First-principles data

1. copper monoxide in P63/mmc, No. 194, pressure: 2.5 GPa: r2SCAN meta-GGA (remark: doubtful) near-Fermi-level density of states (DOS, window half-width ≈ 0.4 eV) 0.850 states/eV per atom
2. Ag1 As2 Cu1 Te2 in Pmn21, No. 31: DFT (PBE) near-Fermi-level density of states (DOS, window half-width ≈ 0.4 eV) 0.237 states/eV per atom
3. C5 Ge3 Si4 Sn4 in P3m1, No. 156, +2.25% isotropic strain within the (10-10) plane: r2SCAN+rVV10 near-Fermi-level density of states (DOS, window half-width ≈ 0.4 eV) 0.132 states/eV per atom
4. AlBP2 in C2/m, +2% uniaxial strain along [010]: rev-vdW-DF2 near-Fermi-level density of states (DOS, window half-width ≈ 0.4 eV) 0.082 states/eV per atom, E_strain 4.254 meV/atom, σ_uniaxial (tensile > 0) 4.419 GPa
5. AlB5N5P in P3m1: r2SCAN+rVV10 near-Fermi-level density of states (DOS, window half-width ≈ 0.4 eV) 0.144 states/eV per atom
6. HfVSe4 in P-3m1: DFT (PBE) near-Fermi-level density of states (DOS, window half-width ≈ 0.4 eV) 0.447 states/eV per atom, spin polarization P close to the Fermi level 63.34 %, maximum site-projected spin moment 1.562 μB
7. Ga1 Hf5 Sn3 in P63/mcm, No. 193, ε = -1.5% along [1-100], all other strain components zero: r2SCAN meta-GGA near-Fermi-level density of states (DOS, window half-width ≈ 0.4 eV) 0.503 states/eV per atom
8. Cu1 Mn3 Zn4 in Im-3m, No. 229: DFT-LDA near-Fermi-level density of states (DOS, window half-width ≈ 0.4 eV) 0.614 states/eV per atom, maximum site-projected spin moment 3.090 μB
9. Nb1 Ni8 Ta3 in P3m1, No. 156, [0001], [1-100] shear strain component = +4.5%: LAK near-Fermi-level density of states (DOS, window half-width ≈ 0.4 eV) 1.204 states/eV per atom
10. C5 Mo6 in C2/m, No. 12: DFT (PBEsol) near-Fermi-level density of states (DOS, window half-width ≈ 0.4 eV) 0.584 states/eV per atom
11. Mo1 Nb2 S8 W1 in P3m1, No. 156, +2% isotropic strain within the (0001) plane: PBE+D3(BJ) (remark: doubtful) near-Fermi-level density of states (DOS, window half-width ≈ 0.4 eV) 0.358 states/eV per atom
12. C2 Si1 Ta1 in P3m1, No. 156: optB86b-vdW near-Fermi-level density of states (DOS, window half-width ≈ 0.4 eV) 0.368 states/eV per atom
13. C5 Ge1 Si5 Sn1 in Cm, No. 8, -2% isotropic strain within the (001) plane: vdW-DF-cx near-Fermi-level density of states (DOS, window half-width ≈ 0.4 eV) 0.141 states/eV per atom
14. titanous fluoride in Pm-3m, No. 221: DFT-LDA (remark: doubtful: the cell isn't fully relaxed) near-Fermi-level density of states (DOS, window half-width ≈ 0.4 eV) 0.514 states/eV per atom, spin polarization P close to the Fermi level 69.09 %, largest normal-mode wavenumber at the simulation cell's Brillouin-zone center 590.1 1/cm, maximum site-projected spin moment 0.866 μB
15. Pt1 S2 Se2 V1 in P3m1, No. 156: r2SCAN meta-GGA near-Fermi-level density of states (DOS, window half-width ≈ 0.4 eV) 0.421 states/eV per atom, spin polarization P close to the Fermi level 69.80 %, maximum site-projected spin moment 1.426 μB
16. C2 Ta1 V1 in P-6, No. 174, at the lattice parameters of TaNbC2: r2SCAN meta-GGA near-Fermi-level density of states (DOS, window half-width ≈ 0.4 eV) 0.502 states/eV per atom
17. Bi2 Te1 in P-3m1, No. 164, +0.75% isotropic strain within the (0001) plane: DFT-LDA (remark: doubtful) near-Fermi-level density of states (DOS, window half-width ≈ 0.4 eV) 0.526 states/eV per atom
18. Sb4 Se1 Te1 in P-3m1, No. 164, at the lattice parameters of Bi4TeSe: DFT (PBEsol) (remark: doubtful) near-Fermi-level density of states (DOS, window half-width ≈ 0.4 eV) 0.473 states/eV per atom
19. Ba2 Br2 Co1 S2 in I4/mmm, No. 139, AFM, alternating (110) planes: DFT (PBE) near-Fermi-level density of states (DOS, window half-width ≈ 0.4 eV) 0.452 states/eV per atom, maximum site-projected spin moment 1.997 μB, total energy with respect to the ferromagnetically initialised solution -21.80 meV per Co atom
20. C8 Ta3 Ti4 V1 in C2/m, No. 12: r2SCAN meta-GGA (remark: doubtful: the average over energy may be far from the value at the Fermi level itself, and can even change the other way) near-Fermi-level density of states (DOS, window half-width ≈ 0.4 eV) 0.329 states/eV per atom
21. Mo1 Nb1 S8 W2 in P3m1, No. 156, pressure: 4 GPa: DFT-LDA near-Fermi-level density of states (DOS, window half-width ≈ 0.4 eV) 0.190 states/eV per atom
22. Hf1 Mo2 N4 Zr1 in Pmm2, No. 25, 62% unlike-species pairs, Pmm2 ordering: revPBE near-Fermi-level density of states (DOS, window half-width ≈ 0.4 eV) 0.329 states/eV per atom
23. Ir1 Li1 O6 Sr3 in R-3c, No. 167, +1% isotropic strain within the (0001) plane: TPSS near-Fermi-level density of states (DOS, window half-width ≈ 0.4 eV) 0.355 states/eV per atom, spin polarization P close to the Fermi level -64.03 %, maximum site-projected spin moment 1.106 μB
24. Cu2 S1 Se1 in P3m1, No. 156, -1.5% isotropic strain within the (0001) plane: BLYP near-Fermi-level density of states (DOS, window half-width ≈ 0.4 eV) 0.382 states/eV per atom, E_strain 3.606 meV/atom, mean biaxial stress (tension positive) -1.904 GPa